LDA run on BaIr8P4 (P-1), Te substituting for P, 1 in 8 (remark: doubtful: it includes the strain energy of another functional's geometry) finished: substitutional energy = 3.10 eV
r²SCAN run on Ru2CoNiGe4 (Cm), (010) surface, 7.5 Å film finished: near-Fermi-level density of states (DOS, window half-width ≈ 0.2 eV) = 0.544 states/eV per atom
HSE06 run on D022 TaPd3 (I4/mmm), Be substituting for Pd (site 2 of 2), 1 in 27 finished: near-Fermi-level density of states (DOS, window half-width ≈ 0.4 eV) = 0.285 states/eV per atom
HSE06 run on Pt4 Sb4 Zr3 (No. 121), neutral Zr vacancy defect (VZr) (site 1 of 2), 33-atom cell, from the pure elements (remark: doubtful: it includes the strain energy of another functional's geometry) finished: formation enthalpy = 5.54 eV